DFT results

Al3Ni in Pnma, Ni on Al's site, the 4c Al site by PBEsol + dilute-defect thermodynamics (remark: not checked against measurements) -> E<sub>f</sub>,eff (low T, stoichiometric composition) 1.45 eV
OsSi in Pm-3m, antisite osmium on the silicon sublattice by PBEsol + dilute-defect thermodynamics (remark: not checked against measurements) -> E<sub>f</sub>,eff (low T, stoichiometric composition) 4.04 eV
Al<sub>3</sub>Sc in Pm-3m, antisite aluminum on the scandium sublattice by PBEsol + dilute-defect thermodynamics (remark: not checked against measurements) -> E<sub>f</sub>,eff (low T, stoichiometric composition) 1.68 eV
Pd<sub>2</sub>Al<sub>3</sub> in P-3m1, palladium monovacancy by RPBE + dilute-defect thermodynamics (remark: not checked against measurements) -> E<sub>f</sub>,eff (low T, stoichiometric composition) 0.86 eV
Mo<sub>5</sub>Si<sub>3</sub> in I4/mcm, antisite silicon on the molybdenum sublattice, molybdenum site at Wyckoff position 4b by RPBE + dilute-defect thermodynamics (remark: not checked against measurements) -> E<sub>f</sub>,eff (low T, stoichiometric composition) 1.56 eV
Al<sub>3</sub>Zr in Pm-3m, zirconium self-interstitial by PBEsol + dilute-defect thermodynamics (remark: not checked against measurements) -> E<sub>f</sub>,eff (low T, stoichiometric composition) 3.70 eV
NbSi<sub>2</sub> in P6<sub>2</sub>22, silicon self-interstitial by RPBE + dilute-defect thermodynamics (remark: not checked against measurements) -> E<sub>f</sub>,eff (low T, stoichiometric composition) 3.24 eV
Al<sub>8</sub>Mo<sub>3</sub> in C2/m, aluminum monovacancy, Al(4i), nearest neighbor Al at 2.65 Å, β = 101° by r²SCAN + dilute-defect thermodynamics (remark: not checked against measurements) -> E<sub>f</sub>,eff (low T, stoichiometric composition) 2.17 eV
NiSi<sub>2</sub> in Fm-3m, antisite nickel on the silicon sublattice by r²SCAN + dilute-defect thermodynamics (remark: not checked against measurements; the real crystal may never be dilute in its defects) -> E<sub>f</sub>,eff (low T, stoichiometric composition) 1.31 eV
CaSi<sub>2</sub> in R-3m, calcium self-interstitial by PBEsol + dilute-defect thermodynamics (remark: not checked against measurements) -> E<sub>f</sub>,eff (low T, stoichiometric composition) 3.68 eV
HfSi<sub>2</sub> in Cmcm, silicon monovacancy, 4c Si position, closest atom Si at 2.58 Å by RPBE + dilute-defect thermodynamics (remark: not checked against measurements) -> E<sub>f</sub>,eff (low T, stoichiometric composition) 1.20 eV
TiSi<sub>2</sub> in Fddd, antisite silicon on the titanium sublattice, a < b < c by r²SCAN + dilute-defect thermodynamics (remark: not checked against measurements) -> E<sub>f</sub>,eff (low T, stoichiometric composition) 3.13 eV
Ni<sub>2</sub>Al<sub>3</sub> in P-3m1, aluminum monovacancy, Al (1a) site by RPBE + dilute-defect thermodynamics (remark: not checked against measurements) -> E<sub>f</sub>,eff (low T, stoichiometric composition) 2.54 eV
CaSi in Cmcm, calcium self-interstitial by r²SCAN + dilute-defect thermodynamics (remark: not checked against measurements) -> E<sub>f</sub>,eff (low T, stoichiometric composition) 3.89 eV
Zr<sub>3</sub>Al in Pm-3m, antisite zirconium on the aluminum sublattice by PBEsol + dilute-defect thermodynamics (remark: not checked against measurements) -> E<sub>f</sub>,eff (low T, stoichiometric composition) 0.87 eV
Ru<sub>2</sub>Al<sub>3</sub> in I4/mmm, antisite aluminum on the ruthenium sublattice by PBEsol + dilute-defect thermodynamics (remark: not checked against measurements) -> E<sub>f</sub>,eff (low T, stoichiometric composition) 1.82 eV